Computed values

r2SCAN+rVV10 predicts that BaSrRu2Si2 (P4mm) has a nearest neighbours (Ru–Si) of 2.36 Å, a nearest neighbours (Sr–Ru) of 3.23 Å and a nearest neighbours (Ba–Ru) of 3.41 Å. HSE gives a carbon-on-oxygen substitution in In2O(PO4) (P-1, triclinic) (atomic position 2i: 0.21, 0.18, 0.71) a transition level above valence band (-1/-2) of 2.30 eV and a transition level below conduction band (-1/-2) of 1.04 eV. r2SCAN+U gives BiNi2BP2O10 (P21/m, monoclinic) an energy of formation of -2.13 eV/atom. r2SCAN with HSE06 band edges predicts that a strontium-on-silver substitution in Ag3PSe4 (Pmn21, orthorhombic) (site 2a: 0 0.16 0) has a zero phonon line (hole capture at charge -1) of 0.96 eV, a relaxation energy (hole capture at charge -1) of 0.37 eV, a mean phonon energy (hole capture at charge -1) of 15 meV, a classical barrier to nonradiative capture (hole capture at charge -1) of 0.24 eV, an emission peak if radiative (hole capture at charge -1) of 0.59 eV and an emission width at 300 K (hole capture at charge -1) of 0.33 eV. r²SCAN predicts that an aluminum-on-gallium substitution neighboring a silicon-on-gallium substitution in gallium nitride has a lowest energy found relative to the nearest pair (charge +1, 4.5 Å apart) of -0.04 eV. r²SCAN gives an InRu2O6(10-10) slab (P-3m1, trigonal) (terminated by half a plane of O over half a plane of O, half a plane of InRu2, half a plane of O, half a plane of O and 2 O) an outer atoms move out from slab middle (O) of 0.06 Å. r2SCAN+rVV10 with HSE06 band edges gives a native copper interstitial in I-copper tungsten sulfide (in the growth regime where the defect forms most readily) a formation energy with Fermi level in mid gap of 0.86 eV. r2SCAN with HSE06 band edges gives an aluminum-on-silicon substitution in orthorhombic barium disilicide (Pnma, orthorhombic) (Wyckoff position 4c at (0.41, 0.25, 0.59), growth conditions giving the defect its lowest formation energy) a formation energy with Fermi level at valence band top (charge -1) of 1.58 eV. r2SCAN+rVV10 predicts that a substitutionally disordered alloy of AlSb0.364As0.636 (F-43m, cubic) has a volume of 24.9 Å³/atom. r²SCAN predicts that copper hopping between interstitial positions in bulk 2H-molybdenum disulphide (P63/mmc, hexagonal) (singly positive) has a migration barrier (within the (0 0 1) plane) of 0.46 eV. r2SCAN+U predicts that the (110) surface of Mg2NiO4 (Imma) (ending in half a plane of Mg over MgNiO4) has an outer atoms move out from slab middle (Mg) of -0.80 Å. r2SCAN with HSE06 band edges predicts that the sulfur vacancy in BaRh2Ge4S6 (Pbca, orthorhombic) (Wyckoff position 8c at (0.0, 0.55, 0.0), growth conditions giving the defect its lowest formation energy) has a formation energy with Fermi level at valence band top (charge +2) of 0.01 eV, a formation energy with Fermi level at valence band top (charge +1) of 0.61 eV, a formation energy with Fermi level at valence band top (charge 0) of 1.31 eV, a formation energy with Fermi level at valence band top (charge -1) of 3.23 eV and a formation energy with Fermi level at valence band top (charge -2) of 4.40 eV. r²SCAN predicts that a neutral P vacancy in LiPbP3O9 (P-1) (site 2i at 0.27 0.84 0.44, P-rich) has a defect formation energy of 10.08 eV. r2SCAN with HSE06 band edges gives a tin-on-tellurium substitution in paratellurite (tellurium dioxide) (in the growth regime where the defect forms most readily) (remark: further charges may be stable) a formation energy with Fermi level at valence band top (charge 0) of 2.20 eV, a formation energy with Fermi level at valence band top (charge -1) of 4.51 eV and a formation energy with Fermi level at valence band top (charge -2) of 6.88 eV. HSE gives Fe on Ga's site in Sr3Ga2P4 (C2/c) a transition level above valence band (0/-1) of 0.66 eV and a transition level below conduction band (0/-1) of 1.11 eV. r²SCAN gives the neutral cobalt vacancy in LaCoC2 (Cc, monoclinic) (Co-rich) a unrelaxed formation energy of 1.73 eV and a change of net moment of 0.0 μB. HSE gives a fluorine-on-tellurium substitution in CaLaAgTe3 (P21/m, monoclinic) (2e site (0.58, 0.25, 0.34)) a transition level above valence band (+1/0) of 1.23 eV and a transition level below conduction band (+1/0) of 0.03 eV. HSE gives a SrGa2As2(210) slab (P2/m, monoclinic) (terminated by Ga over 2 Ga, from the bulk band edges) an electron affinity of 2.71 eV. r2SCAN with HSE06 band edges predicts that a potassium-on-barium substitution in Ba2SrO3 (Immm, orthorhombic) (remark: further charges may be stable) has a unpaired electrons (charge 0) of 1 and a unpaired electrons (charge -1) of 0.00. r²SCAN predicts that an ErPdTl(11-20) slab (P-62m, hexagonal) (terminated by 2 Er over Tl and, on the other side, terminated by Er over 3 Pd) has a mean surface energy of 1.24 J/m² and a mean tensile surface stress averaged over directions of 0.3 N/m. r²SCAN predicts that a La2MgRuO6(0001) slab (R-3, rhombohedral) (terminated by half a plane of Mg over LaO3, from the bulk band edges) has an ionization energy of 2.86 eV. r²SCAN gives a BaMg2InSn(001) slab (P4/nmm, tetragonal) (terminated by Mg over 2 In) a work function of 3.07 eV. r²SCAN gives an yttrium-on-aluminum substitution in aluminum nitride (remark: at or just beyond a band edge in HSE06) a transition level above valence band (0/-1) of 5.24 eV. r²SCAN gives a SrCa2In2Ge(001) slab (Cmcm, orthorhombic) (terminated by In over Ca) a surface energy of 0.81 J/m2.